At the transition-state theory on r2SCAN+rVV10 level, (1-ethyl-1,4-cyclohexadiene)(ethylbenzene)ruthenium adsorbed on bare tungsten(110) (cell footprint 1.13 nm²) (remark: crowded by its periodic images; the adsorbed molecule has a nearly broken bond) shows an Arrhenius activation energy for molecular desorption (250 °C) of 5.80 eV, a log10(A_des / s⁻¹) for molecular desorption at 250 °C of 21.0, a log10[k_des,mol (s⁻¹)] at 150 °C of -48.1, a log10[k_des,mol (s⁻¹)] at 250 °C of -34.9, a log10[k_des,mol (s⁻¹)] at 350 °C of -26.0 and a log10[k_des,mol (s⁻¹)] at 450 °C of -19.5. At the transition-state theory on r2SCAN+rVV10 level, bis(cyclopentadienyl)dihydridomolybdenum adsorbed on a full inhibitor layer of acetylacetone (enol) (bound by Hacac + OH* → C5H7O2* + H2O; 3.6 per nm²), less one molecule per cell, on amorphous Al2O3 with 7.2 OH per nm² (1.11 nm² cell) (remark: not checked against measurements; one patch of a glass that a learned potential made; the slab has a lower form; with estimated vibrations) shows an Arrhenius activation energy for molecular desorption (250 °C) of 0.55 eV, a log10(A_des / s⁻¹) for molecular desorption at 250 °C of 17.0, a log10[k_des,mol (s⁻¹)] at 150 °C of 10.5, a log10[k_des,mol (s⁻¹)] at 250 °C of 11.8 and a log10[k_des,mol (s⁻¹)] at 350 °C of 12.6. At the transition-state theory on HSE06-D3(BJ)//r2SCAN+rVV10 level, tricarbonyl(trimethylenemethane)ruthenium adsorbed on a full inhibitor layer of bis(dimethylamino)dimethylsilane (bound by SiMe2(NMe2)2 + H* → SiC4H12N* + C2H7N; 1.4 per nm²) on Cu2O(100) model of the Cu native oxide, with 5.6 bridging OH sites per nm² (cell footprint 1.43 nm²) (remark: not checked against measurements; with estimated vibrations) shows an Arrhenius activation energy for molecular desorption (250 °C) of 0.59 eV, a log10[k_des,mol (s⁻¹)] at 150 °C of 10.5, a log10[k_des,mol (s⁻¹)] at 250 °C of 11.8 and a log10[k_des,mol (s⁻¹)] at 350 °C of 12.7. According to transition-state theory on optB88-vdW//r2SCAN+rVV10, (dimethylamino)dimethyl(octyl)silane adsorbed on bare Mo(110) (1.54 nm² cell) (remark: not checked against measurements; crowded by its periodic images) has an Arrhenius activation energy for molecular desorption (250 °C) of 2.03 eV, a log10[k_des,mol (s⁻¹)] at 150 °C of -3.3, a log10[k_des,mol (s⁻¹)] at 250 °C of 1.4, a log10[k_des,mol (s⁻¹)] at 350 °C of 4.5 and a log10[k_des,mol (s⁻¹)] at 450 °C of 6.7. According to transition-state theory on ωB97M-V//r2SCAN+rVV10, (tert-butyl)(dimethylamino)dimethylsilane adsorbed on methylated amorphous SiO2 with 2.8 Si-CH3/nm² and 1.4 OH/nm² (model of SiOCH) (cell footprint 1.45 nm²) (remark: not checked against measurements; one patch of a glass that a learned potential made; the slab may have a lower form) has an Arrhenius activation energy for molecular desorption (250 °C) of 0.75 eV, a log10[k_des,mol (s⁻¹)] at 150 °C of 10.2, a log10[k_des,mol (s⁻¹)] at 250 °C of 11.9 and a log10[k_des,mol (s⁻¹)] at 350 °C of 13.0. According to transition-state theory on r2SCAN+rVV10, HfCl4 adsorbed on bare TiSi2(001) in the C54 phase (cell footprint 1.57 nm²) (remark: not checked against measurements; the slab has a lower form) has an Arrhenius activation energy for molecular desorption (250 °C) of 3.40 eV, a log10(A_des / s⁻¹) for molecular desorption at 250 °C of 18.0, a log10[k_des,mol (s⁻¹)] at 150 °C of -22.5, a log10[k_des,mol (s⁻¹)] at 250 °C of -14.7, a log10[k_des,mol (s⁻¹)] at 350 °C of -9.5 and a log10[k_des,mol (s⁻¹)] at 450 °C of -5.7. At the transition-state theory on rev-vdW-DF2//r2SCAN+rVV10 level, butylphosphonic acid adsorbed on bare ruthenium(0001) (cell footprint 1.01 nm²) (remark: this method missed its lab check on desorption) shows an Arrhenius activation energy for molecular desorption (250 °C) of 1.44 eV, a log10[k_des,mol (s⁻¹)] at 150 °C of 1.8, a log10[k_des,mol (s⁻¹)] at 250 °C of 5.1, a log10[k_des,mol (s⁻¹)] at 350 °C of 7.3 and a log10[k_des,mol (s⁻¹)] at 450 °C of 8.9. According to transition-state theory on optB88-vdW//r2SCAN+rVV10, (cyclopentadienyl)tris(dimethylamido)hafnium adsorbed on a full inhibitor layer of benzenethiol (bound by PhSH + OH* → C6H5S* + H2O; 4.2 per nm²) on amorphous HfO2 surface bearing 6.7 OH groups per nm² (cell footprint 1.19 nm²) (remark: not checked against measurements; one patch of a glass that a learned potential made; with estimated vibrations) has an Arrhenius activation energy for molecular desorption (250 °C) of 0.94 eV, a log10[k_des,mol (s⁻¹)] at 150 °C of 7.8, a log10[k_des,mol (s⁻¹)] at 250 °C of 10.0 and a log10[k_des,mol (s⁻¹)] at 350 °C of 11.5. At the transition-state theory on rev-vdW-DF2//r2SCAN+rVV10 level, H2O adsorbed on a full inhibitor layer of (dimethylamino)trimethylsilane (bound by SiMe3(NMe2) + H* → SiC3H9* + C2H7N; 3.4 per nm²) on amorphous TiO2 with 4.1 OH per nm² (1.46 nm² cell) (remark: r2SCAN+rVV10 missed its lab check on layers' densities and losses; one patch of a glass that a learned potential made) shows an Arrhenius activation energy for molecular desorption (250 °C) of 0.28 eV, a log10[k_des,mol (s⁻¹)] at 150 °C of 11.7, a log10[k_des,mol (s⁻¹)] at 250 °C of 12.4, a log10[k_des,mol (s⁻¹)] at 350 °C of 12.8 and a log10[k_des,mol (s⁻¹)] at 450 °C of 13.1. At the transition-state theory on rev-vdW-DF2//r2SCAN+rVV10 level, MoO2Cl2 adsorbed on a full inhibitor layer of acetylacetone (enol) (bound by Hacac → C5H7O2* + ½ H2; 2.7 per nm²), less one molecule per cell, on bare Co(0001) (1.47 nm² cell) (remark: not checked against measurements; with estimated vibrations) shows an Arrhenius activation energy for molecular desorption (400 °C) of 1.92 eV, a log10[k_des,mol (s⁻¹)] at 250 °C of -1.3, a log10[k_des,mol (s⁻¹)] at 400 °C of 2.9 and a log10[k_des,mol (s⁻¹)] at 550 °C of 5.4. At the transition-state theory on HSE06-D3(BJ)//r2SCAN+rVV10 level, Si2H6 adsorbed on amorphous Si3N4 film surface with NH2 and NH site densities of 4.3 and 4.3 nm⁻², respectively (cell footprint 1.16 nm²) (remark: not checked against measurements; one patch of a glass that a learned potential made; the slab has a lower form) shows an Arrhenius activation energy for molecular desorption (250 °C) of 0.54 eV, a log10[k_des,mol (s⁻¹)] at 150 °C of 9.4, a log10[k_des,mol (s⁻¹)] at 250 °C of 10.7, a log10[k_des,mol (s⁻¹)] at 350 °C of 11.5 and a log10[k_des,mol (s⁻¹)] at 450 °C of 12.1. According to transition-state theory on ωB97M-V//r2SCAN+rVV10, tetrakis(ethylmethylamido)hafnium adsorbed on AlN(0001) surface terminated by NH2 on three quarters of the top Al and by NH3 on the remaining quarter (cell footprint 1.00 nm²) (remark: not checked against measurements; crowded by its periodic images; the polar slab has an unscreened field) has an Arrhenius activation energy for molecular desorption (250 °C) of 1.03 eV, a log10[k_des,mol (s⁻¹)] at 150 °C of 7.6, a log10[k_des,mol (s⁻¹)] at 250 °C of 10.0, a log10[k_des,mol (s⁻¹)] at 350 °C of 11.5 and a log10[k_des,mol (s⁻¹)] at 450 °C of 12.6. At the transition-state theory on rev-vdW-DF2//r2SCAN+rVV10 level, MoCl5 adsorbed on a full inhibitor layer of 3-hexyne (bound by hexyne → C6H9* + ½ H2; 2.7 per nm²), less one molecule per cell, on bare Cu(111) (1.48 nm² cell) (remark: not checked against measurements; the inhibitors move aside, over an unknown barrier; with estimated vibrations) shows an Arrhenius activation energy for molecular desorption (400 °C) of 2.49 eV, a log10[k_des,mol (s⁻¹)] at 250 °C of -6.3, a log10[k_des,mol (s⁻¹)] at 400 °C of -1.0 and a log10[k_des,mol (s⁻¹)] at 550 °C of 2.4. At the transition-state theory on r2SCAN+rVV10 level, bis(ethylcyclopentadienyl)ruthenium adsorbed on a full inhibitor layer of isopropanol (bound by iPrOH → C3H7O* + ½ H2; 5.0 per nm²), less one molecule per cell, on clean TiN(100) surface (cell footprint 1.78 nm²) (remark: not checked against measurements; with estimated vibrations) shows an Arrhenius activation energy for molecular desorption (250 °C) of 0.57 eV, a log10(A_des / s⁻¹) for molecular desorption at 250 °C of 18.2, a log10[k_des,mol (s⁻¹)] at 150 °C of 11.4 and a log10[k_des,mol (s⁻¹)] at 250 °C of 12.7. According to transition-state theory on ωB97M-V//r2SCAN+rVV10, aniline adsorbed on hydroxylated hexagonal La2O3(0001), with 10.0 OH per nm² (1.20 nm² cell) (remark: not checked against measurements; includes a rearrangement of the surface; the slab has a lower form; the surface has many forms, and lower ones may exist) has an Arrhenius activation energy for molecular desorption (250 °C) of 1.05 eV, a log10[k_des,mol (s⁻¹)] at 150 °C of 5.3, a log10[k_des,mol (s⁻¹)] at 250 °C of 7.7, a log10[k_des,mol (s⁻¹)] at 350 °C of 9.3 and a log10[k_des,mol (s⁻¹)] at 450 °C of 10.5. According to transition-state theory on optB88-vdW//r2SCAN+rVV10, MoOCl4 adsorbed on W native oxide, modeled as a-WO3 with 4.1 OH/nm² (cell footprint 1.46 nm²) (remark: not checked against measurements; one patch of a glass that a learned potential made) has an Arrhenius activation energy for molecular desorption (250 °C) of 0.91 eV, a log10[k_des,mol (s⁻¹)] at 150 °C of 6.2, a log10[k_des,mol (s⁻¹)] at 250 °C of 8.3, a log10[k_des,mol (s⁻¹)] at 350 °C of 9.7 and a log10[k_des,mol (s⁻¹)] at 450 °C of 10.6.